compound  system  method  remark  result
HF-mediated Mo–O bond scission in the MoO$_{3}$ model cluster MoO$_{2}$(OH)-OMoO$_{2}$OH in water  4 additional explicit waters, etchant concentration 1 mol/L, via initial coordination of the entering group to the metal  LC-ωPBE-D3(BJ)/SMD//B3LYP-D4  this method missed its lab check; the metal has fewer neighbors than in many solids, so may react far more easily than its film; the metal may hold too few waters; ωB97M-V's barriers on metals are below measured ones; forms with a further bridge, which can be much lower, were left out  largest free energy barrier at 25 °C measured from the reactants or any preceding minimum 54.4 kJ mol⁻¹; decadic logarithm of the Eyring–Polanyi rate per bond in s⁻¹ at 25 °C with etchant at 1 mol dm⁻³ 3.3
the aqueous cleavage of the Si-O bond of Si(OH)3-OB(OH)2 (a cluster model of borosilicate glass) by HF with HCl  3 further explicit waters, etchant at 1 mol/L, its parts already together, associative path  r2SCAN-D4/SMD//B3LYP-D4  this method missed its lab check  largest free energy barrier at 25 °C measured from the reactants or any preceding minimum 47.2 kJ mol⁻¹; log10(k$_{Eyring}$/s⁻¹) per bond at 25 °C with 1 mol/L pre-associated etchant 4.5
the aqueous cleavage of the In-N bond of In(NH2)2(NH3)-NHIn(NH2)2(NH3) (a cluster model of InN) by acid hydrolysis with H3O⁺  3 further explicit waters, etchant at 1 mol/L, hydrolysis  LC-ωPBE-D3(BJ)/SMD//B3LYP-D4  this method missed its lab check; the metal has fewer neighbors than in many solids, so may react far more easily than its film; the metal may hold too few waters; ωB97M-V's barriers on metals are below measured ones; forms with a further bridge, which can be much lower, were left out  largest free energy barrier at 25 °C measured from the reactants or any preceding minimum 79.1 kJ mol⁻¹; decadic logarithm of the Eyring–Polanyi rate per bond in s⁻¹ at 25 °C with etchant at 1 mol dm⁻³ -1.1
aqueous cleavage of the Si-O bond of Si(CH3)(OH)2-OSiH3 (a cluster model of a low-k organosilicate) by H2O2 (keeping its O-O bond)  3 extra explicit H2O, [etchant] = 1 M, associative alternative to the lowest pathway found  ωB97M-V/SMD//B3LYP-D4  this method missed its lab check  largest free energy barrier at 25 °C measured from the reactants or any preceding minimum 101.7 kJ mol⁻¹
Ge-H scission in the SiGe cluster model Ge(SiH$_{3}$)$_{3}$-H by HF in the presence of H$_{3}$O⁺ in water  3 additional explicit water molecules, 1 M preassociated etchant, direct pathway without adduct formation  ωB97M-V/SMD//B3LYP-D4  this method missed its lab check; ωB97M-V's barriers for Ge and SiGe are far above those from measured etch rates  largest free energy barrier at 25 °C measured from the reactants or any preceding minimum 141.3 kJ mol⁻¹; log10(k$_{Eyring}$/s⁻¹) per bond at 25 °C with 1 mol/L pre-associated etchant -12.0
aqueous cleavage of the Si-Si bond of Si(OH)3-SiH2PH2 (a cluster model of phosphorus-doped silicon) by F⁻  3 extra explicit H2O, [etchant] = 1 M, associative alternative to the lowest pathway found  LC-ωPBE-D3(BJ)/SMD//B3LYP-D4  this method missed its lab check  largest free energy barrier at 25 °C measured from the reactants or any preceding minimum 68.5 kJ mol⁻¹
the aqueous cleavage of the Si-Si bond of SiH(SiH3)2-SiH3 (a cluster model of silicon) by F⁻  4 further explicit waters, etchant at 1 mol/L, associative path  PBE0-D3(BJ)/SMD//B3LYP-D4  this method missed its lab check  largest free energy barrier at 25 °C measured from the reactants or any preceding minimum 119.1 kJ mol⁻¹; decadic logarithm of the Eyring–Polanyi rate per bond in s⁻¹ at 25 °C with etchant at 1 mol dm⁻³ -8.1
Si(C$_{2}$H$_{5}$)(CH$_{3}$)$_{2}$-OSiH$_{3}$ (cluster model of a silylated oxide or low-k film) undergoing Si-O bond cleavage in water by HF with H$_{3}$O⁺  3 additional explicit water molecules, 1 M preassociated etchant, direct pathway without adduct formation  LC-ωPBE-D3(BJ)/SMD//B3LYP-D4  this method missed its lab check  largest free energy barrier at 25 °C measured from the reactants or any preceding minimum 84.2 kJ mol⁻¹; log10(k$_{Eyring}$/s⁻¹) per bond at 25 °C with 1 mol/L pre-associated etchant -2.0